First-principles data

Compound  System  Method  Remark  Calculated band gap [eV]
Cu3Pd3Cr  (0001) film, ~11 Å thick, indexed on the ordered crystal's axes  HSE  not the ground state  0.00